Computed values

- GdAl$_{2}$Ge$_{2}$(0001) (No. 164): r²SCAN work function φ 4.1 eV
- paraguanajuatite (Bi$_{2}$Se$_{3}$): the RPA on parting layers (on PBEsol's orbitals, with rev-vdW-DF2's spacing and relaxation) exfoliation energy in the random phase approximation 17.5 meV Å⁻²